According to r2SCAN+rVV10, K5AuP2 (P63/mmc) has a shortest Au–P distance of 2.38 angstrom, a shortest K–P distance of 3.19 angstrom and a shortest K–Au distance of 3.23 angstrom.